Compound, Symmetry, Method, Result
Y₂CoIrGa₄, Amm2, r²SCAN, nearest-neighbour bond length d(Co–Ga) 2.48 angstrom; shortest Ga–Ga distance 2.52 angstrom; nearest-neighbour bond length d(Ir–Ga) 2.57 angstrom; nearest-neighbour bond length d(Y–Ir) 2.87 angstrom; nearest-neighbour bond length d(Y–Co) 2.90 angstrom
CH₆N₂, P2₁/c, r2SCAN+rVV10, electron effective mass along the b axis 0.78 m_0; c-axis electron effective mass 0.83 m_0